Task: estimate the PBEsol ΔSCF on r²SCAN+rVV10 geometries result for a surface O atom (bonded to 3 Mo, and to Hf of the adsorbate; 0.1 Å above the adsorbate-free surface's top heavy atom; one of 2 alike) beside reacted Hf(NMe2)4 (split into C6H18HfN3 (on Mo and O) and C2H6N (on Mo)) on Mo(110), with half a layer of O in threefold hollows (2×1) (coverage 0.89 per nm²) (remark: its lab check passed, but had no case like this; other products may be lower).
Answer: core-level O 1s binding energy (from the Fermi level, calibrated to one measured line) 531.00 eV